DFT results

NbTaY2O8 (P1)
functional: DFT (PBE)
remark: doubtful: it includes the strain energy of another functional's geometry
alloy formation enthalpy from the P21 parent compounds YNbO4 and YTaO4: 0.817 meV atom⁻¹